Computed values

Q: What does v2-sregTM give for Ti2Sn in P63/mmc (+2.4% shear strain between [1-100] and [0001]) (remark: doubtful: the average over energy may be far from the value at the Fermi level itself, and can even change the other way)?
A: The density of states N(E) averaged over approximately EF ± 0.2 eV is 0.563 states/eV per atom.

Q: What does DFT (r2SCAN) give for layered hexagonal MgMoN2?
A: The theoretical band gap is 0.85 eV.